According to LAK, a (010)-oriented surface of AlInScN3 (space group No. 44) (8.9 Å film) (remark: doubtful: it includes the strain energy of another functional's geometry) has a surface energy per unit area of 0.86 J/m².
According to DFT (PBE), a (110)-oriented surface of Cu2CoTi (space group No. 47) (8.7 Å film) has a surface energy per unit area of 1.67 J/m².